{"formula": "MgZn3Te4", "sg": "I-42m", "xc": "G₀W₀@r2SCAN (with r2SCAN's spin-orbit coupling added)", "calculated minimum direct gap minus fundamental gap from G0W0 with spin-orbit coupling [eV]": 0.00}
{"formula": "actinium oxybromide", "sg": "P4/nmm, no. 129", "xc": "G₀W₀@r2SCAN (with r2SCAN's spin-orbit coupling added)", "calculated minimum direct gap minus fundamental gap from G0W0 with spin-orbit coupling [eV]": 0.00}